First-principles data

compound & space group & case & theory & remark & surface formation energy [J/m²] \\
\hline
K2CdGeSe4 & I-42m & (001) surface, 13.6 Å film & HSE06 & - & 0.7 \\
Zn$_2$Au$_2$CaSr(11$\bar{2}$0) surface & P$\bar{3}$m1, no. 164 & 9.0 Å thick & LDA & doubtful: it includes the strain energy of another functional's geometry & 1.2 \\
PtSrBa(11$\bar{2}$0) surface & P3m1, no. 156 & 11.0 Å thick & r²SCAN+D3(BJ) & - & 0.7 \\
PdAu6In2 & C2/m & (010) surface, 8.2 Å film & r2SCAN & - & 1.0 \\
Cu$_5$Ni(10$\bar{1}$0) surface & P$\bar{3}$m1, no. 164 & 8.7 Å thick & PBEsol & - & 2.0 \\
Bi$_2$Mn$_2$Ca(010) surface & P2$_1$/m, no. 11 & 4.0 Å thick & PBEsol & not the ground state & 0.8 \\
CrV$_5$(100) surface & Cmmm, no. 65 & 8.3 Å thick & LDA & doubtful: it includes the strain energy of another functional's geometry & 2.9 \\
Co$_2$MgB$_2$(100) surface & I4/mmm, no. 139 & 6.9 Å thick & r2SCAN & - & 2.7 \\
Au$_4$Pd$_4$Cr(110) surface & I4/mmm, no. 139 & 11.9 Å thick & AM05 & not the ground state; doubtful: it includes the strain energy of another functional's geometry & 1.5 \\
GaIn$_2$P$_2$Sb(100) surface & I$\bar{4}$m2, no. 119 & 6.3 Å thick & SCAN+rVV10 & doubtful: it includes the strain energy of another functional's geometry & 0.7 \\
Ga$_2$Rh$_2$Ge(10$\bar{1}$0) surface & P$\bar{3}$m1, no. 164 & 3.6 Å thick & PBEsol & - & 1.7 \\
CdHgZnTe3 & P3m1 & (11-20) surface, 4.5 Å film & LDA & doubtful: it includes the strain energy of another functional's geometry & 0.3 \\
AlNi$_5$Pt$_6$(100) surface & C2/m, no. 12 & 6.5 Å thick & r2SCAN & doubtful: it includes the strain energy of another functional's geometry & 1.7 \\
AlWN$_2$(11$\bar{2}$0) surface & P3m1, no. 156 & 6.0 Å thick & PET-OMAD-S (machine-learned potential) & - & 1.8 \\
FrAsH(010) surface & C2/m, no. 12 & 8.6 Å thick & r²SCAN+SOC & doubtful: it includes the strain energy of another functional's geometry & 0.4 \\
Mg2Ag3In & P-3m1 & (10-10) surface, 12.2 Å film & r2SCAN & - & 0.9 \\
K2GeF6 & Fm-3m & (110) surface, 5.8 Å film & SevenNet-l3i5 (machine-learned potential) & - & 0.2 \\
Mo$_3$Ta$_5$(110) surface & P4/mmm, no. 123 & 6.8 Å thick & r2SCAN & - & 2.8 \\
Cu$_5$Ni$_4$Co(100) surface & C2/m, no. 12 & 6.2 Å thick & WC & doubtful: it includes the strain energy of another functional's geometry & 2.6 \\
Mg3ZnO4 & Imm2 & (100) surface, 3.5 Å film & PBEsol & - & 1.2 \\
Au$_4$Y(100) surface & C2/m, no. 12 & 10.0 Å thick & PBEsol & - & 1.4 \\
Ir$_2$RuW$_3$(101) surface & P4/mmm, no. 123 & 8.0 Å thick & TM & doubtful: it includes the strain energy of another functional's geometry & 3.8 \\
InAg$_2$Zr(110) surface & Fm$\bar{3}$m, no. 225 & 9.5 Å thick & r²SCAN+SOC & - & 1.3 \\
ScAgGe & P-62m & (10-10) surface, 7.9 Å film & PET-MAD-S 1.6 (machine-learned potential) & - & 1.5 \\
BiAu(10$\bar{1}$0) surface & P6$_3$/mmc, no. 194 & 7.9 Å thick & PBEsol & - & 0.5 \\
AgNi$_4$S$_8$(001) surface & F$\bar{4}$3m, no. 216 & 4.8 Å thick & PBEsol & - & 0.4 \\
GaNiPtSc(10$\bar{1}$0) surface & P6$_3$mc, no. 186 & 14.4 Å thick & HSE06 & doubtful: it includes the strain energy of another functional's geometry & 2.0 \\
SnPd$_2$Sc$_2$(100) surface & P4/mbm, no. 127 & 7.5 Å thick & HSE06 & doubtful: it includes the strain energy of another functional's geometry & 1.4 \\
YNb2B6 & P6/mmm & (10-10) surface, 9.4 Å film & PET-OMat-S (machine-learned potential) & - & 3.5 \\
InCu$_2$(001) surface & Cmcm, no. 63 & 10.7 Å thick & r²SCAN+D4 & - & 1.2 \\
Ga$_3$Ni$_2$Mn(110) surface & P4/mmm, no. 123 & 3.9 Å thick & PET-OMat-S (machine-learned potential) & - & 1.2 \\
MgHg2Zn2Te5 & Imm2 & (100) surface, 4.4 Å film & SevenNet-0 (machine-learned potential) & - & 0.1 \\